Calculated properties

At the HSE level, cubic CsNpSe3 [No. 221] shows a computed band gap of 0.00 eV.
According to r2SCAN+rVV10, orthorhombic Ba2BeSb2 [No. 72] has an electron effective mass for density of states calculations of 0.55 m_e, a NC (300 K) of 1e+19 per cm³, a gap to the next-higher conduction band of 0.10 eV, a valence-band hole effective mass of 0.54 m_e, a density-of-states mass md* for holes of 1.5 m_e and a valence-band effective DOS at room temperature of 4.5e+19 per cm³.